Simulation summary

Rb2BaP2O6 (C2/m) / r²SCAN / hole mass (along c): 1.1 m_e / hole mass (along b): 1.9 m_e / hole mass (normal to the bc plane): 9.7 m_e
CuFe(PO4)2 (P1) / r2SCAN+U / mean Bader charge (Cu): 1.45 e / mean Bader charge (Fe): 2.07 e / mean Bader charge (P): 3.89 e / mean Bader charge (O): -1.41 e
Sr2MnPd3Sn4 (P-4m2) / r²SCAN / volume: 23.6 Å³/atom
Nb3Ga2C (P4132) / r²SCAN / interband ε2 (3 eV): 18 / interband ε2 (5 eV): 14
Na2SnS2F2 (C2/m) / r²SCAN / mean electron mass: 0.98 m_e
MgAgZn2 (P4mm) / r²SCAN / states at the Fermi level: 0.22 per eV per atom
Hf2MnFe (Fm-3m) / r²SCAN / site moments (Hf): -0.47 μB / site moments (Mn): 3.36 μB / site moments (Fe): 2.22 μB
MgIn2VF6 (Fm-3m) / r2SCAN+U / mean Bader basin volume (Mg): 4.5 Å³ / mean Bader basin volume (In): 23.0 Å³ / mean Bader basin volume (V): 10.2 Å³ / mean Bader basin volume (F): 13.3 Å³
Rh5PtGa6 (Immm) / r²SCAN / states at the Fermi level: 0.29 per eV per atom
Sr5Zn (P4/mmm) / r²SCAN / electrons per atom (filled shells, Zn 3d): 10 / band centre from the Fermi level (filled shells, Zn 3d): -7.11 eV
Y2FeIr4Ge3 (P-4m2) / r²SCAN / sizes of spin moments (with spin-orbit coupling, Fe): 2.95 μB
MnVSe4 (C2/m) / r2SCAN+rVV10 / net moment: 0.69 μB/atom
Sc5GeTe5 (C2/m) / r2SCAN+rVV10 / permittivity at 633 nm (ε1): 10 / permittivity at 633 nm (ε2): 10
FeTc2O8 (C2/m) / HSE / calculated least direct gap: 1.11 eV
CaFeO2Cl (C2/m) / HSE / sizes of the largest moments within atomic spheres (Fe): 3.86 μB / sizes of the largest moments within atomic spheres (O): 0.11 μB
Pd4GaBi (Pmna) / r²SCAN / plasma frequency: 4.36 eV / rms Fermi velocity: 5.71 ×10⁵ m/s / resistivity times mean free path: 15.7 ×10⁻¹⁶ Ω m² / lowest plasma frequency: 4.16 eV / highest plasma frequency: 4.73 eV / resistivity times mean free path along best axis: 13.4 ×10⁻¹⁶ Ω m²